Calculated properties

Calculations on IrCeSi (space group I41md) with optB86b-vdW (remark: doubtful: it includes the strain energy of another functional's geometry) yield a ΔHf of -0.90 eV/atom.
Calculations on Ba2ZrPbO6 (space group C2/m) with r²SCAN+rVV10 (remark: doubtful: it includes the strain energy of another functional's geometry) yield a ΔHf of -2.90 eV/atom.
Calculations on Rh2VMn (space group P4/mmm) (superlattice with a 3 + 3 repeat) with hybrid DFT (HSE06) (remark: not the ground state; doubtful: it includes the strain energy of another functional's geometry) yield a ΔHf of -0.41 eV/atom.
Calculations on Fe2Ta3 (space group I4/mmm) with DFT-PBEsol yield a ΔHf of -0.04 eV/atom.
Calculations on Rh3RuZr2Hf2 (space group Cm) (superlattice with a 2 + 2 repeat) with hybrid DFT (HSE06) (remark: doubtful: it includes the strain energy of another functional's geometry) yield a ΔHf of -1.01 eV/atom.
With PET-MAD-S 1.6 (machine-learned potential), we obtain for ordered Sc2Sn0.5Ge0.5S (space group P2/m) (superlattice with a 1 + 1 repeat) (remark: doubtful: it relaxed to a cell whose proportions differ from the given one's by over 8%) a ΔHf of -1.41 eV/atom.
With WC, we obtain for Ti3Te2Se (space group R32) (remark: doubtful: it includes the strain energy of another functional's geometry) a ΔHf of -0.84 eV/atom.
With BEEF-vdW, we obtain for CuBa2LiO4 (space group P4/mmm) (remark: doubtful: it includes the strain energy of another functional's geometry) a ΔHf of -1.91 eV/atom.
With MS1, we obtain for Ir2Ti (space group C2/m) (remark: doubtful: it includes the strain energy of another functional's geometry) a ΔHf of -0.80 eV/atom.
With mBEEF, we obtain for Bi2In4NiCuPd2 (space group P3m1) (superlattice with a 2 + 2 repeat) (remark: doubtful: it includes the strain energy of another functional's geometry) a ΔHf of -0.19 eV/atom.
Calculations on ordered Zr0.5Ti0.5Co2 (space group F-43m) with PET-OMat-S (machine-learned potential) yield a ΔHf of -0.31 eV/atom.
Calculations on LaCuAuGaGe (space group P-4m2) (2 + 2 superlattice) with BLYP (remark: doubtful: it includes the strain energy of another functional's geometry) yield a ΔHf of -0.45 eV/atom.
Calculations on TiY3O (space group Pm-3m) with MACE-MPA-0 (machine-learned potential) yield a ΔHf of -1.09 eV/atom.
Calculations on PtAu5 (space group P4/mmm) with DFT-PBEsol yield a ΔHf of 0.02 eV/atom.
Calculations on Pt3Al3Nb2 (space group Pmmm) (superlattice with a 1 + 1 repeat) with hybrid DFT (HSE06) yield a ΔHf of -0.70 eV/atom.
With mBEEF, we obtain for IrGeP (space group Pmn21) a ΔHf of -0.48 eV/atom.